Computed values

HfC (Fm-3m), iridium diffusion via vacancies, substitutional on the Hf site, paired with V_Hf by r2SCAN (remark: not checked against measurements; activation energies built on it missed their lab check) => migration energy for three-dimensional diffusion 5.56 eV, highest saddle-point energy for solute jumps, relative to the most stable solute–vacancy pair 4.71 eV
OH-terminated α-quartz SiO2(0001) with 9.7 geminal OH groups per nm², ordered monolayer of the aminosilane C10H12F5NSi (O-H* + R-SiMe2(NMe2) → O-SiMe2R* + HNMe2, R = pentafluorophenyl), packing density 3.25 molecules/nm², 2 per supercell by rev-vdW-DF2 (remark: includes a rearrangement of the surface) => average number of bonds to the surface 1 per molecule, mean Si_ads–O_surf bond length 1.69 Å
polar o-HfO2 (011) (bulk Pmn2_1, free-standing slab, 5 cation layers), indices for (a, b, c) = (3.4, 5.1, 3.8) Å, substitutional NH on O sites, 2 per 43 Å² on each side by LDA on r2SCAN+rVV10 geometries (remark: not checked against measurements) => parent-crystal ΔE vs. bulk monoclinic (P21/c) 101.0 meV per cation
MgZnO2:H (Pmc2₁, No. 26) with H substituting for 1.56% of the O (6.6×10²⁰ cm⁻³), ordered alloy, periodic array of neutral dopants, site beside 2 Mg and 2 Zn, at the undoped r2SCAN lattice, site symmetry m, no spin-orbit coupling by LAK on r2SCAN geometries (remark: not checked against measurements; another form is close in energy, and other methods may prefer it) => number of free electrons per dopant atom 1
CH2CH* → CH2C* + H* on Rh(100) by optB88-vdW//rev-vdW-DF2 (remark: not checked against measurements) => energy change of the surface reaction, each species adsorbed on its own -0.32 eV
reaction Zr(CH3O)(MeCp)* → Zr(MeCp)* + CH3O* on Si-terminated ZrSi2(021) (axes c < a < b) by RPBE//rev-vdW-DF2 (remark: this method puts whole depositions too far uphill) => energy change of the surface reaction, each species adsorbed on its own -0.42 eV
Si3H8* → SiH3SiH2SiH2* + H*, Ni/Si-terminated NiSi(111), 0.6 iPr-dad nm⁻² precoverage, 1.54 nm² cell, iPr-dad: 1,4-diisopropyl-1,4-diazabutadiene by harmonic transition-state theory on optB88-vdW//rev-vdW-DF2 (remark: the same calculation in rev-vdW-DF2 missed its lab check on clean surfaces' barriers; an adsorbed state may be short-lived; getting through the layer probably has a higher barrier; no saddle, as the path falls straight to the products) => lg(k_fwd/s⁻¹) at 200 °C 10.5, lg(k_fwd/s⁻¹) at 300 °C 10.7, lg(k_fwd/s⁻¹) at 400 °C 10.8
reaction CH3CH(CH3)OH* → CH3CH(CH3)O* + H* on Ru(0001) precovered with 1.3 DMPD per nm², 1.59 nm² cell, dmpd: 2,4-dimethylpentadienyl by optB88-vdW//rev-vdW-DF2 (remark: the same calculation in rev-vdW-DF2 missed its lab check on clean surfaces' barriers; the clean surface's cell may differ in width) => ΔETS relative to the clean surface (gas-phase reference for both) -0.01 eV
gas-phase formation of MoH3Cl2 and SiH3Cl from MoH2Cl3 and SiH4 via ligand exchange by PBE0-D3(BJ) on a saddle from the learned potential OrbMol-v2 (remark: not checked against measurements; DFT didn't confirm this saddle) => relative electronic energy of the doublet TS (separated reactants = 0) 44.3 kJ/mol
P on Zr's site in amorphous Zr41Si11N48, mean over sites by r2SCAN (remark: not checked against measurements; a learned potential made the glass; some hops don't start from their lowest state; sites were chosen for an easy hop of the host's atom) => migration energy for exchange with a neighbouring Zr vacancy 1.06 eV
rutile SnO2, aluminum substituting for tin complexed with aluminum substituting for tin (Al_Sn–Al_Sn), charge 0, spin 1, about C1 symmetry, nucleus: Sn with 6 O at 2.05 to 2.21 Å, 2.21 Å from the atom with the most spin by HSE06 => Voronoi spin population of the atom -0.007 electrons, local s-channel spin population (PAW-sphere projection) -0.004 electrons, spin-up minus spin-down p occupation in the atom's PAW sphere -0.007 electrons, d-projected spin magnetization within the atom's PAW sphere -0.002 electrons, atomic f spin population ρf (PAW sphere) 0.001 electrons
Ni2Si (Pnma), Co2Si-type, b < a < c, uniaxial tension along [100], all other stress components relaxed by r2SCAN => transverse strain perpendicular to the loading direction and to [010] at 6.6% tensile strain -1.7 %, transverse strain perpendicular to the loading direction and to [010] at 6.9% tensile strain -1.7 %, transverse strain perpendicular to the loading direction and to [010] at 7.2% tensile strain -1.8 %, transverse strain perpendicular to the loading direction and to [010] at 7.5% tensile strain -1.9 %, transverse strain perpendicular to the loading direction and to [010] at 10% tensile strain -2.5 %
reaction 5 Mo(N(CH3)2)4(g) + 3/2 Si2H6(g) → Mo5Si3(s) + 29/2 HN(CH3)2(g) + 11/2 CH3NCH2(g) by ωB97M(2) with measured sublimation enthalpies and rev-vdW-DF2's formation energy of the solid (remark: the same calculation in ωB97M-V missed its lab check) => 298 K reaction enthalpy -7.88 eV
the reaction acac* + HCOOH* → Hacac* + HCOO* on Ir(100), Hacac: acetylacetone (enol), acac: acetylacetonate by r2SCAN+rVV10//rev-vdW-DF2 (remark: the same calculation in rev-vdW-DF2 missed its lab check; the barrier may be too low, as DFT didn't follow the whole path; a lower minimum lies just before the saddle) => ETS − EIS, with the reactants adsorbed separately as the initial state 0.02 eV
theta-Al2O3, oxygen vacancy complexed with fluorine substituting for oxygen (V_O–F_O), charge 0, spin 1/2, on the O site with 3 Al at a mean 1.83 Å and the O site with 3 Al at a mean 1.79 Å, about C1 symmetry, nucleus: O with 4 Al at 1.84 to 2.00 Å, 3.21 Å from the atom with the most spin by r2SCAN on HSE06 geometries => electric quadrupole interaction constant eQV_zz/h of O-17 -0.69 MHz, Voronoi spin population of the atom 0.026 electrons
SiH2I adsorbed on Cl-precovered (7.8 nm⁻²) Si-terminated NiSi2(111), lateral cell area: 1.15 nm² by r2SCAN+rVV10//rev-vdW-DF2 (remark: the same calculation in rev-vdW-DF2 missed its lab check on clean surfaces; the surface itself rearranges) => ΔEf (vs. SiH4(g), HI(g), H2(g)) 0.14 eV, weakening of adsorption relative to the clean surface (positive if weaker) 1.83 eV